Simulation summary

Formula; Symmetry; Method; Result
Ni6WTi; P-6m2; r²SCAN; "Ni–Ni nearest-neighbor distance 2.46 Å; minimum titanium–nickel bond distance d_min 2.51 Å; minimum tungsten–nickel bond distance d_min 2.51 Å"
MnGaAl; Amm2; r²SCAN; "minimum manganese–aluminum bond distance d_min 2.52 Å; minimum manganese–gallium bond distance d_min 2.52 Å"
IrTi2B2; P4/mbm; r²SCAN; "B–B nearest-neighbor distance 1.82 Å; minimum iridium–boron bond distance d_min 2.31 Å; minimum titanium–boron bond distance d_min 2.38 Å"
Au6YCa2; C2/m; r²SCAN; "Au–Au nearest-neighbor distance 2.97 Å; minimum yttrium–gold bond distance d_min 3.01 Å; minimum calcium–gold bond distance d_min 3.02 Å"
Sc8AsP3Te4; R-3m; r²SCAN; "minimum scandium–phosphorus bond distance d_min 2.64 Å; minimum scandium–arsenic bond distance d_min 2.69 Å; minimum scandium–tellurium bond distance d_min 2.95 Å"
Pt2CoFe; I4/mmm; r²SCAN; "minimum cobalt–platinum bond distance d_min 2.67 Å; minimum iron–platinum bond distance d_min 2.67 Å"
Ga2ZnRh2; P4/mbm; r²SCAN; "minimum rhodium–gallium bond distance d_min 2.49 Å; minimum rhodium–zinc bond distance d_min 2.65 Å"
Zn8Au2Ag; Immm; r²SCAN; "minimum gold–zinc bond distance d_min 2.66 Å; minimum silver–zinc bond distance d_min 2.69 Å"